Simulation summary

At the PBE level, buetschliite (K2CaC2O6) (-1.5% (0001) biaxial strain) (remark: doubtful) shows a hole effective mass (harmonic mean over directions) of 2.261 mₑ.

At the GLLB-SC level, silica (P6422) (ε_[1-100] = +4.5%, uniaxial) (remark: doubtful) shows a hole effective mass (harmonic mean over directions) of 4.098 mₑ.

According to r²SCAN, Cd3SSe2 (Cm) (ε_[001] = -1%, uniaxial) has a hole effective mass (harmonic mean over directions) of 0.334 mₑ, an elastic strain energy of 0.578 meV/atom and a tension-positive uniaxial stress of -0.577 GPa.

According to r²SCAN, Ba2SrHf3O9 (Amm2) (on the lattice of Ba2SrTi3O9) (remark: doubtful) has a hole effective mass (harmonic mean over directions) of 1.203 mₑ.

At the PBEsol level, HfTiZr2O8 (I-42m) (+3% (100) biaxial strain) shows a hole effective mass (harmonic mean over directions) of 1.775 mₑ, an elastic strain energy of 19.58 meV/atom and a mean in-plane stress σ_∥ (positive = tensile) of 9.022 GPa.

At the r²SCAN level, K3ClI2 (P-3m1) shows a hole effective mass (harmonic mean over directions) of 1.266 mₑ.

At the RPBE level, ZnTiMoO6 (Cm) (remark: doubtful) shows a hole effective mass (harmonic mean over directions) of 3.436 mₑ.

At the PBEsol+D3 level, 1T-tin diselenide (P-3m1) ([1-100]–[0001] shear strain: +1.8%) (remark: doubtful: the gap is so narrow that the bands may be inverted) shows a hole effective mass (harmonic mean over directions) of 0.464 mₑ.

At the PBEsol+D3(BJ) level, BiAlO3 (R3m) (under 2.5 GPa pressure) shows a hole effective mass (harmonic mean over directions) of 1.382 mₑ.

At the PBEsol level, Sb2WO6 (Aea2) shows a hole effective mass (harmonic mean over directions) of 1.883 mₑ.

At the r2SCAN+D3(BJ) level, MgZnO2 (P-6m2) (-0.75% biaxial strain in the (10-10) plane) shows a hole effective mass (harmonic mean over directions) of 1.014 mₑ, an elastic strain energy of 0.851 meV/atom and a mean in-plane stress σ_∥ (positive = tensile) of -1.393 GPa.

According to PBE, Ti5SiN8 (F-43m) (-2% biaxial strain in the (001) plane) has a hole effective mass (harmonic mean over directions) of 0.592 mₑ, an elastic strain energy of 10.86 meV/atom and a mean in-plane stress σ_∥ (positive = tensile) of -8.344 GPa.

At the PBEsol level, MgAg2SiSe4 (I-4) (remark: doubtful) shows a hole effective mass (harmonic mean over directions) of 0.980 mₑ.

According to PBE, a 2D form of manganese(II) iodide (with the lattice vectors of CrI2) (remark: doubtful) has a hole effective mass (harmonic mean over directions) of 0.515 mₑ.

At the r²SCAN level, ordered Hf0.25Ti0.75O2 (Cmmm) (+1.5% (100) biaxial strain) shows a hole effective mass (harmonic mean over directions) of 2.197 mₑ, an elastic strain energy of 8.578 meV/atom and a mean in-plane stress σ_∥ (positive = tensile) of 8.428 GPa.

According to LDA, Sc4YInN6 (Pm) has a hole effective mass (harmonic mean over directions) of 0.392 mₑ.